Computed values

Within the RPA on the spins' coupling (on r²SCAN+U's orbitals), Fe2MnO4 (space group Imma) is found to have an energy of antiparallel relative to parallel spins in the random phase approximation of -270 meV per magnetic atom.
LiYVO4 (space group Pmc21) was studied in the RPA on the spins' coupling (on r²SCAN+U's orbitals), where its energy of antiparallel relative to parallel spins in the random phase approximation equals -13 meV per magnetic atom.
Cr2Ru2O11 (space group R32) was studied in the RPA on the spins' coupling (on r²SCAN+U's orbitals), where its energy of antiparallel relative to parallel spins in the random phase approximation equals -380 meV per magnetic atom and its exchange coupling J through a single anion (RPA) equals -126.8 meV.
AgMn2AlTe4 (space group P-4m2) was studied in the RPA on the spins' coupling (on r²SCAN+U's orbitals), where its energy of antiparallel relative to parallel spins in the random phase approximation equals -275 meV per magnetic atom.
CrCoF7 (space group I-4) was studied in the RPA on the spins' coupling (on r²SCAN+U's orbitals), where its energy of antiparallel relative to parallel spins in the random phase approximation equals -60 meV per magnetic atom.
FeRbO2 (space group Cc) was studied in the RPA on the spins' coupling (on r²SCAN+U's orbitals), where its energy of antiparallel relative to parallel spins in the random phase approximation equals -328 meV per magnetic atom.
Within the RPA on the spins' coupling (on r²SCAN+U's orbitals), Co(H2PO2)Cl·H2O (space group Pbca) (remark: too small to rank the orders) is found to have an energy of antiparallel relative to parallel spins in the random phase approximation of -3 meV per magnetic atom.
TiMnO3-II was studied in the RPA on the spins' coupling (on r²SCAN+U's orbitals), where its energy of antiparallel relative to parallel spins in the random phase approximation equals -19 meV per magnetic atom and its exchange coupling J through a single anion (RPA) equals -3.2 meV.
Within the RPA on the spins' coupling (on r²SCAN+U's orbitals), Fe(CH6N3)2(SO4)2F (space group C2/c) is found to have an energy of antiparallel relative to parallel spins in the random phase approximation of -27 meV per magnetic atom and an exchange coupling J through a single anion (RPA) of -13.7 meV.
Within the RPA on the spins' coupling (on r²SCAN+U's orbitals), FeWCl6 (space group Pmma) is found to have an energy of antiparallel relative to parallel spins in the random phase approximation of -257 meV per magnetic atom.
AlCrO3 (space group R-3) was studied in the RPA on the spins' coupling (on r²SCAN+U's orbitals), where its energy of antiparallel relative to parallel spins in the random phase approximation equals -73 meV per magnetic atom.
Within the RPA on the spins' coupling (on r²SCAN+U's orbitals), Tc2SnSrO6 (space group R3) is found to have an energy of antiparallel relative to parallel spins in the random phase approximation of -313 meV per magnetic atom and an exchange coupling J through a single anion (RPA) of -52.2 meV.
Cr2Mo4O9 (space group P-3c1) was studied in the RPA on the spins' coupling (on r²SCAN+U's orbitals), where its energy of antiparallel relative to parallel spins in the random phase approximation equals -354 meV per magnetic atom.
Within the RPA on the spins' coupling (on r²SCAN+U's orbitals), BaFe2O3(OH)2·7H2O (space group P-1) is found to have an energy of antiparallel relative to parallel spins in the random phase approximation of -251 meV per magnetic atom.
Within the RPA on the spins' coupling (on r²SCAN+U's orbitals), MnN2H4 (space group I-42d) is found to have an energy of antiparallel relative to parallel spins in the random phase approximation of -81 meV per magnetic atom and an exchange coupling J through a single anion (RPA) of -20.3 meV.
Within the RPA on the spins' coupling (on r²SCAN+U's orbitals), Ni6O7H2 (space group R-3m) is found to have an energy of antiparallel relative to parallel spins in the random phase approximation of -93 meV per magnetic atom.